Simulation summary

[DD-PBE0 on HSE06 geometries] baddeleyite-type hafnium oxide, Sc–Cu defect pair (Sc_Hf–Cu_i), charge +1, spin 1/2, about C1 symmetry, nucleus: Sc with 7 O at 2.05 to 2.33 Å and 1 Cu at 2.51 Å, part of the defect, 2.51 Å from the atom with the most spin: net spin on the atom (in its Voronoi cell) = -0.005 electrons
[r2SCAN on HSE06 geometries] aluminum nitride, Y–Zn defect pair (Y_Al–Zn_Al), charge 0, spin 1/2, about Cs symmetry, nucleus: Al with 4 N at 1.85 to 1.91 Å, 3.38 Å from the atom with the most spin, mean of 2 alike: net spin on the atom (in its Voronoi cell) = -0.001 electrons
[r2SCAN on HSE06 geometries] 4H-silicon carbide, C–P defect pair (C_Si–P_Si), 4H polytype, charge 0, spin 1/2, on the quasi-cubic site of Si and the quasi-cubic site of Si, about C1 symmetry, nucleus: P with 4 C at 1.71 to 1.84 Å, part of the defect, 3.53 Å from the atom with the most spin (remark: this charge is never the stable one): net spin on the atom (in its Voronoi cell) = 0.005 electrons
[HSE06 hybrid DFT] C-type yttrium oxide, Ca–Hf defect pair (Ca_Y–Hf_Y), charge -1, spin 1/2, on the Y site with 6 O at a mean 2.28 Å and the Y site with 6 O at a mean 2.28 Å, about C1 symmetry, nucleus: Y with 6 O at 2.27 to 2.35 Å, with the most spin: net spin on the atom (in its Voronoi cell) = 0.175 electrons, net s spin on the atom (in its PAW sphere) = 0.011 electrons, net p spin on the atom (in its PAW sphere) = 0.019 electrons, net d spin on the atom (in its PAW sphere) = 0.092 electrons, net f spin on the atom (in its PAW sphere) = 0.003 electrons
[PBEsol on HSE06 geometries] HZO (Pc), Ta atom occupying a Hf lattice site (Ta_Hf), polar orthorhombic phase, Hf and Zr in alternate (001) planes, charge 0, spin 1/2, about C1 symmetry, nucleus: Zr with 7 O at 2.04 to 2.26 Å, 3.46 Å from the atom with the most spin: net spin on the atom (in its Voronoi cell) = 0.022 electrons
[DD-PBE0 on HSE06 geometries] germanium, interstitial Ti atom (Ti_i), at the measured lattice, charge +1, spin 3/2, about Td symmetry, nucleus: Ge with 4 Ge at 2.43 to 2.52 Å and 1 Ti at 2.57 Å, 2.57 Å from the atom with the most spin, mean of 4 alike: net spin on the atom (in its Voronoi cell) = 0.049 electrons
[r2SCAN on HSE06 geometries] tetragonal strontium titanate (I4/mcm), Pt atom occupying a Ti lattice site (Pt_Ti), charge -1, spin 1/2, about C1 symmetry, nucleus: Ti with 6 O at 1.79 to 2.03 Å, 3.93 Å from the atom with the most spin (remark: some of the distortion may be the host's own): net spin on the atom (in its Voronoi cell) = 0.057 electrons
[r2SCAN on HSE06 geometries] diamond cubic Si (Fd-3m), Au on Si's site next to Bi on Si's site, charge -1, spin 1/2, about C1 symmetry, nucleus: Si with 3 Si at 2.32 Å and 1 Au at 2.35 Å, 4.13 Å from the atom with the most spin: net spin on the atom (in its Voronoi cell) = 0.009 electrons
[HSE06 hybrid DFT] zinc-blende GaAs (F-43m), As on Ga's site next to a vacancy of Ga, charge 0, spin 1/2, about C1 symmetry, nucleus: Ga with 4 As at 2.43 to 2.52 Å, 2.43 Å from the atom with the most spin (remark: probably depends on the cell's size): net spin on the atom (in its Voronoi cell) = 0.017 electrons, net s spin on the atom (in its PAW sphere) = -0.003 electrons, net p spin on the atom (in its PAW sphere) = 0.006 electrons, net d spin on the atom (in its PAW sphere) = 0.008 electrons
[r2SCAN on HSE06 geometries] cubic diamond (carbon), substitutional Re (Re_C), charge 0, spin 1/2, about D2d symmetry, nucleus: C with 4 C at 1.52 to 1.54 Å, 5.06 Å from the atom with the most spin, mean of 4 alike: net spin on the atom (in its Voronoi cell) = 0.002 electrons
[PBEsol on HSE06 geometries] zincblende SiGe, Se atom occupying a Si lattice site (Se_Si), an ordered alloy, charge +1, spin 1/2, about Td symmetry, nucleus: Si with 4 Ge at 2.38 to 2.40 Å, 2.38 Å from the atom with the most spin, mean of 12 alike: net spin on the atom (in its Voronoi cell) = 0.009 electrons
[HSE06 hybrid DFT] monoclinic ZrO2 (P21/c), Ir on Zr's site, charge 0, spin 1/2, about C1 symmetry, nucleus: Zr with 7 O at 2.06 to 2.32 Å, 3.36 Å from the atom with the most spin: net spin on the atom (in its Voronoi cell) = 0.001 electrons, net s spin on the atom (in its PAW sphere) = 0.001 electrons